{"formula": "Mn6NiGaN2", "sg": "Fm-3m", "xc": "r2SCAN", "bulk modulus [GPa]": 147}
{"formula": "Mn2(AsO4)(OH)", "sg": "Pnnm", "xc": "r²SCAN+U", "bulk modulus [GPa]": 74}